Computed values

crystal & case & functional & remark & energy change of reaction from isolated reactants to adsorbed products [eV] & reaction energy including product desorption, relative to the separated reactants [eV] & byproduct desorption energy, E$_{des}$ [eV] \\
\hline
aminated m-HfO$_{2}$(001) with 3.8 bridging NH$_{2}$/nm² and 3.8 bridging OH/nm² & reaction N-H* + HfCl4 → N-HfCl3* + HCl, in-plane cell area 1.06 nm² & r²SCAN+rVV10 & not checked against measurements; the slab has a lower form & -1.43 & -0.97 & 0.46 \\